Calculated properties

compound, system, method, remark, result
free pair of neutral magnesium and tungsten atoms, "head-on impact, CM-frame energies, lowest electronic state obtained", scalar-relativistic ωB97M-V, "not checked against measurements; lacks spin-orbit coupling, which matters here", r_min at 1 eV 2.146 angstrom; r_min at 3 eV 1.947 angstrom; r_min at 10 eV 1.631 angstrom; r_min at 30 eV 1.315 angstrom; r_min at 100 eV 1.021 angstrom
AlH(CH3)2Cl* + RuCl(CO)3* -> Ru(CH3)Cl(CO)3* + AlH(CH3)Cl* on Al-terminated RuAl (100), -, harmonic transition-state theory on rev-vdW-DF2, this method missed its lab check on barriers, "log10(k_f/s⁻¹) at 200 °C, per site at unit coverages -7.5; log10(k_f/s⁻¹) at 300 °C, per site at unit coverages -4.1; log10(k_f/s⁻¹) at 400 °C, per site at unit coverages -1.8; log10 of the reverse rate coefficient in s⁻¹ per surface site at 300 °C, for unit coverages of the reacting species 3.4"